DFT results

Task: estimate the DFT-PBEsol result for the NiAs-type IrSb(21-30) surface.
Answer: work function Φ 4.9 eV

Task: estimate the DFT-r2SCAN result for the tetrairon nitride(112) surface (I4/mmm, no. 139).
Answer: work function Φ 5.1 eV

Task: estimate the DFT-r2SCAN result for the ScHf4N4(100) surface (I4/m, no. 87).
Answer: work function Φ 2.9 eV

Task: estimate the DFT-r2SCAN result for the CuAuBe2(331) surface (Fm-3m, no. 225).
Answer: work function Φ 4.8 eV

Task: estimate the r²SCAN+rVV10 result for the Mg8GeSb(103) surface (Pmmm, no. 47).
Answer: work function Φ 3.4 eV

Q: What does DFT-r2SCAN give for the Tm3Mg11(031) surface (Immm, no. 71)?
A: The work function Φ is 3.6 eV.

Q: What does DFT-r2SCAN give for the (211) surface of LiHg2Cd4Ga (I4/mcm)?
A: The work function Φ is 4.0 eV.

Task: estimate the r²SCAN+rVV10 result for the LiThSb2(001) surface (I4/mmm, no. 139).
Answer: work function Φ 1.9 eV

Q: What does DFT-r2SCAN give for the Ca3AlN(100) surface (Pm-3m, no. 221)?
A: The work function Φ is 2.7 eV.

Task: estimate the DFT-r2SCAN result for the AlCr2Te4(311) surface (Fd-3m, no. 227).
Answer: work function Φ 5.0 eV

Q: What does DFT-r2SCAN give for the (001) surface of SrInSn4 (Immm)?
A: The work function Φ is 3.2 eV.

Q: What does r²SCAN+rVV10 give for the (100) surface of KLiZnSbP (P4/nmm)?
A: The work function Φ is 3.2 eV.

Q: What does DFT-r2SCAN give for the Na7Ca2Pd(101) surface (P4/mmm, no. 123)?
A: The work function Φ is 2.7 eV.

Task: estimate the DFT-r2SCAN result for the (110) surface of WP (P42mc).
Answer: work function Φ 4.7 eV

Q: What does DFT-r2SCAN give for the Pt5Se4(001) surface (P2_1/c, no. 14)?
A: The work function Φ is 5.3 eV.

Q: What does r²SCAN+rVV10 give for the CsCuScTe3(011) surface (Cmcm, no. 63)?
A: The work function Φ is 5.1 eV.

Q: What does DFT-r2SCAN give for the (10-14) surface of ZrNbN2 (R-3m)?
A: The work function Φ is 2.4 eV.

Q: What does DFT-r2SCAN give for the Nb13Ge3(312) surface (Fm-3, no. 202)?
A: The work function Φ is 3.9 eV.

Q: What does DFT-r2SCAN give for the YbW4C4(121) surface (I4/m, no. 87)?
A: The work function Φ is 4.6 eV.

Q: What does r²SCAN+rVV10 give for the Y2BiTe4(031) surface (Imma, no. 74)?
A: The work function Φ is 4.5 eV.

Q: What does r²SCAN+rVV10 give for the Sc3GeTe2(010) surface (Immm, no. 71)?
A: The work function Φ is 3.4 eV.

Task: estimate the DFT-r2SCAN result for the Li2PdAg(111) surface (Fm-3m, no. 225).
Answer: work function Φ 3.5 eV

Task: estimate the r²SCAN+rVV10 result for the BaCu2(0001) surface (P6/mmm, no. 191).
Answer: work function Φ 2.1 eV

Q: What does DFT-PBEsol give for the Ti4ON4(110) surface (I4/m, no. 87)?
A: The work function Φ is 3.8 eV.